Simulation summary

Crystal; Symmetry; System; Theory; Remark; Result
[NbO(C2H3O2)(C2H4O2)(OH)2(H2O)] (solvent: water); -; "octahedral, singlet, ligand bound by 2 carboxyl O, protonated at carboxyl O; ligand, in any protonation state: acetate"; ωB97M-V/SMD//B3LYP-D4 with 12 explicit outer waters; -; total IAO charge on the outer water molecules 0.05 e
hexagonal WC; P-6m2, hexagonal; Rh_W, chemical-potential range limited by precipitation of the pure elements or by vacancies forming spontaneously, without other compounds as competing phases; PBEsol on r²SCAN geometries; not checked against measurements; "solution energy of Rh under W-rich conditions, relative to bulk Rh 2.14 eV; solution energy of Rh under C-rich conditions, relative to bulk Rh 1.65 eV"
A-La2O3; -; Si_La–Si_La complex, q = 0; DFT (r2SCAN); -; "atoms-in-molecules (AIM) charge of one oxygen atom 3.8 Å from the defect's center -1.55 e; atoms-in-molecules (AIM) charge of one oxygen atom 4.4 Å from the defect's center -1.39 e; atoms-in-molecules (AIM) charge of one oxygen atom 4.5 Å from the defect's center -1.39 e; mean Bader charge per atom for 4 La atoms lying 4.7 Å from the defect center 2.08 e; atoms-in-molecules (AIM) charge of one oxygen atom 5.7 Å from the defect's center -1.40 e"
HfZrO4; Pc, monoclinic; Y_Zr–Sc_Hf complex, polar orthorhombic phase, Hf and Zr in alternate (001) planes, charge -1, spin 1/2, about C1 symmetry, nucleus: Zr with 7 O at 1.99 to 2.27 Å, 3.13 Å from the atom with the most spin; hybrid DFT (HSE06); this charge is never the stable one; "⁹¹Zr nuclear quadrupole coupling constant (NQCC) 29.7 MHz; quadrupole asymmetry parameter 0.57; local spin population from Voronoi analysis -0.005 electrons; integrated s spin density inside the atomic PAW sphere -0.001 electrons; integrated d spin density inside the atomic PAW sphere -0.003 electrons"
amorphous InGaZnO4 of low density (5.24 g/cm³); -; "H atom (neighbours In at 1.75 Å (which has 4 O); nearest O at 2.51 and 2.61 Å) at an O vacancy holding one H (charge -1; as H on metal; the missing O was bonded to 1 In, 1 Ga and 1 Zn; nearest metals Ga at 1.5 Å, Zn at 1.7 Å, In at 2.3 Å, Zn at 3.0 Å and Zn at 3.3 Å)"; HSE06 on r²SCAN geometries; "such values missed their lab check, which had only other elements; a learned potential made the glass; it may ionize in a larger cell; metals trap two of the electrons, and in HSE06 such forms are almost never as stable as charge +1"; "²H C_Q 0.057 MHz; η (EFG) 0.13"
pristine β-Ga2O3(010); -; F atom (bonded to 2 Ga of the surface) of reacted HF (split into F (on Ga) and H (on O)), adsorbed at a surface density of 0.73 × 10¹⁴ per cm²; PBEsol ΔSCF on r²SCAN+rVV10 geometries; "its lab check passed, but had no case like this; the surface is metastable, as it has a lower form; other products may be lower"; binding energy Eb of the fluorine 1s level with respect to the vacuum level of the surface without adsorbates (calibrated to one measured line) 691.34 eV
an O vacancy near the interface of amorphous Al2O3 on β-Ga2O3(-201); -; 0.8 Å into the β-Ga2O3 from interface 2, total charge +1, reaction: H in the O vacancy → the vacancy + H on a nearby anion; DFT (r2SCAN); "one path at one site in one model; not checked against measurements"; "forward activation energy 1.83 eV; barrier height for the reverse reaction 1.26 eV; ΔE = E_final − E_initial 0.58 eV"
interstitial H near the interfaces of the HfO2/SiO2 stack on Si(110); -; 1.8 Å into the amorphous SiO2 from interface 1, the upper (110) face of Si against SiO2, bonded to 1 O at charge +1, bonded to 1 Hf + 1 Si at charge -1; HISS; "one site in one model; shallow levels aren't counted; its depth differs with its charge"; "stable charge state at the Si VBM 1 e; equilibrium defect charge for the Fermi level at EC of Si -1 e"
near-interface Zr_Al in an a-ZrO2/a-Al2O3 stack; -; z = 0.8 Å into a-Al2O3 (z = 0 at interface 1), bonding neighbors: 5 O; hybrid DFT (HSE06); "one site in one model; this method missed its lab check"; isotropic Zr-91 hyperfine coupling constant of the atom with the largest spin density, charge state 0 -247.1 MHz
platinum in place of an tungsten atom in amorphous W50Si20N30; -; mean of the per-site values; RPBE on r²SCAN geometries; "not checked against measurements; a learned potential made the glass; only 2 sites gave a value; sites were chosen for an easy hop of the host's atom"; "binding energy to a neighboring W vacancy (positive = attractive) 0.20 eV; vacancy-hop activation energy relative to W self-diffusion (migration barrier difference minus binding energy) -1.10 eV"
amorphous indium gallium zinc oxide with an atomic ratio of In:Ga:Zn = 4:1:1; -; "O atom (bonded to 3 In; 2.04 Å from the defect) at interstitial H (charge +1; as a hydroxyl; nearest metals In at 2.5 Å, In at 2.5 Å, In at 2.8 Å, In at 3.0 Å and In at 3.3 Å)"; DFT (r2SCAN); "such values missed their lab check; a learned potential made the glass"; "oxygen-17 quadrupolar coupling C_Q 4.79 MHz; η (EFG) 0.56"
orthorhombic ZrAl; Cmcm, orthorhombic; one added atom of zirconium, Al-site kick-out, with the displaced Al kept in the cell; r²SCAN + dilute-defect thermodynamics; "not checked against measurements; may depend on the cell's size"; low-temperature effective formation energy at exact stoichiometry 3.65 eV
the aqueous cleavage of the Ge-Si bond of Ge(SiH3)2(OH)-SiH3 (a cluster model of SiGe) by NH2O⁻; -; 3 further explicit waters, etchant at 1 mol/L, associative path; ωB97M-V/C-PCM//B3LYP-D4; "this method missed its lab check; ωB97M-V's barriers for Ge and SiGe are far above those from measured etch rates"; "Δ‡G at 25 °C (greatest increase from the reactants or any preceding local minimum) 80.9 kJ mol⁻¹; base-10 logarithm of the per-bond Eyring rate in s⁻¹ at 25 °C and an etchant concentration of 1 mol L⁻¹ -1.4"
amorphous SiO2 with 4.1 × 10¹⁴ F atoms/cm²; -; etch step (*O)3SiF + H2O(g) → (*O)2SiF(OH) + *OH (H2O breaking the Si-O back bond), Si site with initial bond lengths Si-F 1.56 Å and Si-O 1.61, 1.62, 1.64 Å, breaking the 1.62 Å bond, 1.45 nm² cell; HSE06-D3(BJ)//r²SCAN+rVV10 with a CCSD(T) cluster correction; "r2SCAN+rVV10 missed its lab check on barriers; one patch of a glass that a learned potential made; one site of one small amorphous model; the surface is metastable, as it has a lower form"; "Ea (from the adsorbed state) 1.36 eV; barrier height relative to the separated reactants 1.12 eV; energy barrier for the reverse reaction 2.10 eV; overall activation barrier ΔE‡ (largest uphill difference between any state and a subsequent one) 1.36 eV"
P at the Σ = 5 (310)[001] symmetric tilt grain boundary in bcc W; -; interstitial, 6.3 solute atoms/nm²; PBEsol with spin–orbit coupling + Landauer transport; "the same calculation in r2SCAN missed its lab check on pure metals' clean boundaries; the solute changed the boundary's structure; may not be converged"; "impurity-induced excess boundary resistance (resistance × area) 0.49 fΩ m²; RA product 1.73 fΩ m²; 1 − T̄ (T̄ = mean electron transmission probability) 58.2 %; areal Landauer conductance 0.3368 ×10¹⁵ S/m²"
Mo diffusion along the Σ7 (21-30)[0001] symmetric tilt grain boundary in hcp Ru; -; -; DFT (r2SCAN); this method missed its lab check; "migration energy of the Mo–vacancy pair on Ru sites along [0001] 1.54 eV; migration energy of the Mo–vacancy pair on Ru sites along [4-510] 2.52 eV"
interstitial hydrogen in amorphous indium tungsten oxide (In:W = 5:1); -; 165-atom supercell, sample 3; hybrid DFT (HSE06); "a learned potential made the glass; the activation energy is too high, to judge by measurements on In-Ga-Zn oxides"; macroscopic migration barrier, highest saddle on the easiest long-range path minus deepest-site energy, q = +1 1.23 eV
w-AlN; -; Sc_Al–Li_Al complex, charge +1, spin 3/2, about Cs symmetry, nucleus: Sc with 4 N at 2.03 to 2.08 Å, part of the defect, 3.02 Å from the atom with the most spin; PBEsol on HSE06 geometries; transition-metal guests' couplings missed their lab check; "a_iso(⁴⁵Sc) 1.32 MHz; axial anisotropic part b of the scandium-45 hyperfine tensor (A∥ = a + 2b) 2.27 MHz"
OH-terminated α-Al2O3(1-102) with 4.1 terminal OH nm⁻² and 4.1 bridging OH nm⁻²; -; gain peak (mostly the bend of OH bonded to three Al) in the infrared difference spectrum (after less before, reacting groups only, field normal to the surface, 20 cm-1 line width) of the step O-H* + SiMe3(NMe2) → O-SiMe3* + HNMe2, supercell cross-section 1.2 nm²; r²SCAN+rVV10; "not checked against measurements; the product may have lower forms"; IR intensity gain per cell, expressed as a single line of equal peak height 54 km/mol
cubic Cu; Fm-3m, cubic; interstitial C paired with Ir substituting for Cu, supercell size: 108 sites; RPBE on rescaled r²SCAN geometries; "not checked against measurements; only an order of magnitude, with no vibrational entropy"; "log10 of the equilibrium association constant K = [XY]/([X][Y]) in dilute solution at 100 °C (pair and free-solute concentrations per host atom) 8.4; log10 of the equilibrium association constant K = [XY]/([X][Y]) in dilute solution at 400 °C (pair and free-solute concentrations per host atom) 5.0"
aqueous conversion of [Ru(C2H3O2)2(H2O)4] (octahedral, singlet, ligand bound by 2 carboxyl O) to [Ru(C2H3O2)2(H2O)3] (octahedral, singlet, ligand bound by 3 carboxyl O); -; "balanced by liquid water; ligand, in any protonation state: acetate"; LC-ωPBE-D3(BJ)/SMD//B3LYP-D4 with no outer waters; not checked against measurements; standard Gibbs energy change at 25 °C 13.2 kJ mol⁻¹
Al(acac)(CH3)2 on the Al/Ru-terminated RuAl(110) surface; -; acac: acetylacetonate; detailed balance with unit sticking on optB88-vdW//rev-vdW-DF2; the same calculation in rev-vdW-DF2 missed its lab check on binding energies; "log10(kd/s⁻¹) for desorption at 200 °C -3.6; log10(kd/s⁻¹) for desorption at 300 °C 0.7; log10(kd/s⁻¹) for desorption at 400 °C 3.6"
gas-phase dipolar dissociation e⁻ + Sc(iPr)Cl2 → ScCl2⁻ + iPr⁺ + e⁻; -; -; B2GP-PLYP-D3(BJ)//ωB97X-D3(BJ); not checked against measurements; thermochemical threshold at 0 K 8.55 eV
C2H5 adsorbed on a (110) molybdenum surface already carrying 2.3 ethylcyclopentadienyl ligands per square nanometer; -; cell cross-section 1.75 nm^2; r²SCAN+rVV10//rev-vdW-DF2; "the same calculation in rev-vdW-DF2 missed its lab check on clean surfaces; the clean surface's cell may differ in width"; adsorption energy relative to that on the clean surface (positive = destabilized) 0.54 eV
tetragonal MgZnSe2; P-4m2, tetragonal; Mo_i, ordered phase of the alloy; G₀W₀@r²SCAN + r²SCAN+rVV10 relaxation energies; "a lower state may be missing; less sure for a partly filled d or f shell; the host's gap may be too narrow; not converged with the cell's size; not checked against measurements"; (+1/0) thermodynamic transition level above the valence band edge 2.88 eV
cubic GaAs; F-43m, cubic; Ge replacing As at a full screw dislocation, Burgers vector 1/2⟨110⟩, line along ⟨110⟩, core structure: glide set, reconstructed with a double period, one defect per 16.0 Å of line; HSE06 on r²SCAN geometries; the same calculation in r2SCAN missed its lab check in Si; "binding energy to the dislocation (positive = attractive) at a Fermi level 0.17 eV above the VBM 1.12 eV; binding energy to the dislocation (positive = attractive) at a Fermi level 1.16 eV above the VBM 0.55 eV"
monoclinic ZrO2; -; Ta_Zr–Al_Zr complex, charge +1, spin 1/2, about C1 symmetry, nucleus: Al with 6 O at 1.85 to 2.07 Å, part of the defect, 2.07 Å from the atom with the most spin; DD-PBE0 on HSE06 geometries; "a lower, rearranged state exists; the sign means little, as η is near 1"; e²qQ/h of ²⁷Al -5.91 MHz
reaction N2H4* → 2 NH2* on Ir(111) precovered with 1.9 hfac per nm²; -; 1.61 nm² cell, hfac: hexafluoroacetylacetonate; harmonic transition-state theory on r²SCAN+rVV10//rev-vdW-DF2; "the same calculation in rev-vdW-DF2 missed its lab check on clean surfaces' barriers; the layer rearranges into a higher form than its reference, and a lower one may exist; the barrier may be too low, as DFT didn't follow the whole path"; log₁₀(k_−1/s⁻¹), reverse step, per site with θ = 1 for each reacting adsorbate, T = 300 °C -0.1
the reaction Cu(hfac)(vtms)(g) + [AlI3]2(g) + 2 H2(g) → CuAl(s) + Al(hfac)I2(g) + vtms(g) + 4 HI(g); -; hfac: hexafluoroacetylacetonate, vtms: vinyltrimethylsilane, SiC5H12; RPBE//rev-vdW-DF2; this method missed its lab check, putting depositions too far uphill; "E_elec(products) − E_elec(reactants) 2.10 eV; reaction free energy ΔG(T = 200 °C, pi = 1 bar for each gas) 0.46 eV; reaction free energy ΔG(T = 300 °C, pi = 1 bar for each gas) 0.15 eV; reaction free energy ΔG(T = 400 °C, pi = 1 bar for each gas) -0.15 eV"
otherwise clean InAs(001)-β2(2×4); -; reaction C2H5* + H* → C2H6(g) (recombinative desorption) at a threefold atom at the trench's edge and the dimer atom that it bears (In-C2H5 and As-H), 2.96 nm² cell; r²SCAN+rVV10; -; "zero-point correction to the activation barrier -0.08 eV; ΔZPE of reaction (to separated products) 0.07 eV"
additional lithium atom in the amorphous Mo2C matrix; -; initially placed in the largest voids and relaxed, averaged over sites; PBEsol on r²SCAN geometries; "not checked against measurements; a learned potential made the glass"; heat of solution relative to bulk Li 0.52 eV
Au replacing one Si atom near the interface of the SiO2/Si(001) stack after H addition; -; 3.6 Å deep in Si, measured from interface 1; hybrid DFT (HSE06); "one site in one model; this method missed its lab check"; isotropic Si-29 hyperfine coupling constant of the atom with the largest spin density, charge state +1 -118.2 MHz